First-principles data

InGa2BNP3 in P1
functional: MACE-MPA-0 (machine-learned potential)
average volume per atom: 16.9 Å^3/atom

GaAl$_3$P$_3$Bi in R3m
functional: vdW-DF2
bulk modulus K: 56 GPa

Fr$_2$NiCl$_6$ in Fm$\bar{3}$m, (110) slab, 7.3 Å slab
functional: r2SCAN
VBM depth below vacuum: 6.93 eV

Sc2Ni3Si in P63/mmc, (10-10) surface, 8.6 Å film
functional: HSE12
calculated energy band gap: 0.00 eV

ZrSn$_2$SSe$_5$ in Cm, N incorporated on the S sublattice (N$_\text{S}$), doped with 25% nitrogen
functional: rVV10
electronic density of states near the Fermi level (within about 0.4 eV): 0.409 states/eV per atom

Te$_4$O$_9$ in R$\bar{3}$, Ir incorporated on the Te sublattice (Ir$_\text{Te}$) (6-fold site), substituted fraction x = 1/16
functional: LDA
total spin moment m$_s$ of the cell: 3.005 μB
maximum atom-resolved spin moment: 1.330 μB

La4YGa5 in P4/mmm, (110) surface, 10.3 Å film
functional: HSE06
remark: doubtful: it includes the strain energy of another functional's geometry
surface energy σ: 0.92 J/m^2

NbSn$_4$S$_6$Se$_4$ in P3m1, Bi incorporated on the Se sublattice (Bi$_\text{Se}$) (site 3 of 4), substituted fraction x = 1/12
functional: HSE06+D3(BJ)
remark: doubtful: it includes the strain energy of another functional's geometry
ΔE$_{sub}$: 1.51 eV

Mn$_2$Pd$_3$ in I4/mmm, (101) slab, 9.0 Å slab
functional: TM
remark: not the ground state
magnetic moment per atom: 1.87 Bohr magnetons per atom

Au$_8$AgZn$_5$ in I$\bar{4}$
functional: HSE06
electronic density of states near the Fermi level (within about 0.4 eV): 0.240 states/eV per atom

ZrCoZnIn in F$\bar{4}$3m, neutral In monovacancy (V$_\text{In}$), pure-element reservoirs, 32-atom supercell
functional: r2SCAN+rVV10
remark: doubtful: it includes the strain energy of another functional's geometry
formation energy: 1.24 eV

Nb2Co3Ge in P63/mmc, (10-10) surface, 12.6 Å film
functional: LDA
electronic density of states near the Fermi level (within about 0.2 eV): 1.200 states/eV per atom

CrFeSi in F$\bar{4}$3m, (110) slab, 5.6 Å slab
functional: LDA
remark: doubtful
electron work function: 4.98 eV

MgScTi$_4$Ni$_6$ in I4/mmm
functional: PBEsol
ΔE$_f$: -0.38 eV atom⁻¹

AgTeSe$_4$ in P2/c
functional: PET-OMat-S (machine-learned potential)
ΔE$_f$: 0.05 eV atom⁻¹

ThSi2-type yttrium disilicide in I4$_1$/amd, Pd incorporated on the Si sublattice (Pd$_\text{Si}$), substituted fraction x = 1/20
functional: HSE06
electronic density of states near the Fermi level (within about 0.4 eV): 0.354 states/eV per atom

Rb2AgNbS4, (010) film, about 14 Å thick, with Te for the outermost S
functional: PBEsol
VBM depth below vacuum: 4.84 eV

La$_6$HfSc$_2$ in Immm
functional: r2SCAN
ΔE$_f$: 0.11 eV atom⁻¹

Zr2TiSe3Te3 in Cm
functional: HSE06+D3(BJ)
calculated energy band gap: 0.00 eV

Al5P3As2, (010) film, about 8 Å thick ({110} on the underlying cubic axes)
functional: HISS
calculated direct band gap: 2.420 eV

RuIr in Pmma, (001) slab, 14.1 Å slab
functional: MACE-MPA-0 (machine-learned potential)
surface energy σ: 2.63 J/m^2

Lu$_2$Te$_3$ (lutetium(III) telluride) in R$\bar{3}$, neutral Te monovacancy (V$_\text{Te}$), in the tellurium-rich limit, using a cell of 30 atoms
functional: PBEsol
formation energy: 3.78 eV

WAlC$_2$ in P3m1, neutral C antisite on the Al site (C$_\text{Al}$), pure-element reservoirs, 36-atom supercell
functional: LDA
remark: doubtful: it includes the strain energy of another functional's geometry
formation energy: 3.90 eV

CaNiSi$_3$ in I4mm, (100) slab, 8.1 Å slab
functional: BLYP
electron work function: 3.72 eV